TaNI [P3m1], sheet, 1 layer
functional: vdW-DF-cx
N(E) within ~0.2 eV of EF: 0.491 states/eV per atom

CdNiSnZn(11-20) surface [P3m1], thickness t = 8.4 Å
functional: PBEsol
remark: doubtful
N(E) within ~0.2 eV of EF: 0.451 states/eV per atom

AgCo2Cu(010) surface [Cm], thickness t = 6.5 Å
functional: PBEsol
N(E) within ~0.2 eV of EF: 1.012 states/eV per atom
spin polarisation near the Fermi level: -69.48 %
largest on-site spin moment: 1.831 μB

bcc columbium(311) surface, thickness t = 5.5 Å
functional: PW91
N(E) within ~0.2 eV of EF: 1.457 states/eV per atom